* triclinic Cr1 N3 Sr2 (space group P-1, no. 2), pressure: 6 GPa: r2SCAN longest N bond length in the first coordination shell 1.865 Å, change in cell volume -5.400 %
* orthorhombic Fe2 Mn1 (space group Fmmm, no. 69), [001], [100] shear strain component = +4.5%: PW91 electronic DOS in a window of about ±0.2 eV centered on the Fermi energy 1.102 states/eV per atom, average band velocity magnitude at E_F 2.966 10⁵ m/s, spin polarization near the Fermi level 51.73 %, largest local magnetic moment (spin contribution) 2.285 μB, E_strain 9.698 meV/atom, shearing stress 5.754 GPa
* orthorhombic ordered Hf0.25Ti0.75Si2 (space group C222, no. 21): PBEsol a-axis lattice constant 8.284 Å, length of lattice vector b 8.618 Å, c-axis length 4.830 Å, D_calc 5.266 g/cc, avg. NN distance r_NN 2.541 Å, minimum distance from Hf to its nearest neighbors 2.628 Å
* monoclinic Au1 Cu1 Na4 P2 (space group C2/m, no. 12), (100) biaxial strain, ε = -1.5%: PBE cell volume per atom 20.4 A^3/atom